Computed values

Crystal, Case, Method, Remark, log10 of the first-order pre-exponential factor for reaction of the adsorbed species in s⁻¹ at 250 °C, "log10 of the first-order rate constant for reaction of the adsorbed species, in s⁻¹, at 250 °C"
amorphous SiO2 with 4.1 OH/nm², "reaction O-[C5H13O2Si]* + HfCp(NMe2)3 → O-Hf(C5H5)(NMe2)2* + [C5H13O2Si]NMe2 (HfCp(NMe2)3 = (cyclopentadienyl)tris(dimethylamido)hafnium) at a full inhibitor layer of trimethoxy(propyl)silane (bound by Si(nPr)(OMe)3 + H* → SiC5H13O2* + CH4O; 2.8 per nm²), in-plane cell area 1.45 nm², pressure of the gas 10 Pa", transition-state theory on r2SCAN+rVV10, "not checked against measurements; from a constrained structure, not a true saddle; one patch of a glass that a learned potential made; the slab has a lower form; with estimated vibrations", 10.2, -30.9